Computed values

Q: What does LAK on r2SCAN geometries give for a metal with a share of the trapped electrons at an O vacancy holding one H (charge -1; with two electrons trapped on metals) in non-crystalline InGaZnO4 (remark: such values missed their lab check, which had only other elements; a learned potential made the glass; some sites may ionize in a larger cell; some sites aren't minima in HSE06; some sites include a lasting rearrangement of the glass; most sites are probably less stable than at charge +1)?
A: The ¹¹⁵In NMR quadrupolar coupling magnitude abs(C_Q), averaged over 36 In sites is 294 MHz, the unsigned quadrupolar coupling C_Q of the ¹¹⁵In nucleus, lowest value among 36 sites where the species is In is 82 MHz, the max. absolute ¹¹⁵In QCC (C_Q, 36 In sites) is 526 MHz, the spread (1 s.d.) in the absolute value of the nuclear quadrupole coupling constant C_Q of ¹¹⁵In among 36 sites where the atom is indium is 101 MHz, the 11-site mean of the magnitude of C_Q = eQV_zz/h for In-115 bound to 3 O is 348 MHz and the 16-site mean of the magnitude of C_Q = eQV_zz/h for In-115 bound to 4 O is 268 MHz.